In$_{2}$Ga$_{3}$As$_{3}$S$_{3}$ (Pmm2, No. 25), evaluated at temperature T = 300 K by r2SCAN+rVV10 => cubic forces at classical thermal displacements percent of harmonic 18, four phonon percent of heat carrying phonons scattering 28, tunnelling percent of conductivity 2